Computed values

compound, case, theory, remark, average first-shell distance around nitrogen [Å], off-site displacement of the nitrogen atom [Å], average nearest-neighbor distance of the replaced atom in the undoped crystal [Å]
"HfS2 (P-3m1) with N replacing 2.08% of the S atoms, i.e. 6.2×10²⁰ N atoms per cm³", "bulk, neutral dopants in a periodic supercell, pristine r2SCAN+rVV10 lattice constants, 3m site symmetry", r²SCAN+rVV10, not checked against measurements, 2.039, 0.67, 2.539